{"formula": "Ni4PdPt", "sg": "Pmmm, No. 47", "xc": "DFT-r2SCAN", "unscreened plasma energy of free electrons [eV]": 6.26, "least unscreened plasma energy over polarisations [eV]": 5.81, "plasmonic quality −ε1/ε2 at 633 nm": 0.73, "sunlight absorbed by an opaque piece [%]": 26, "daylight through a 10 nm film [%]": 20, "width of hyperbolic range [eV]": 0.00}